DFT results

W substituting for Cu at the (211) twin boundary in θ-CuAl2, 2.71 solute atoms per nm² by r²SCAN (remark: may include another fault beside the boundary) => minimum W–Al separation 2.46 Å, minimum W–Cu separation 2.50 Å, Bader partial charge on the W solute -4.10 e, increase in normal expansion over the pure, solute-free grain boundary 0.07 Å